Computed values

With r²SCAN, we obtain for TaSbO5 (I4mm, No. 107) (at 4 GPa) (remark: doubtful) a direction-averaged hole mass mh (harmonic mean) of 1.440 m₀.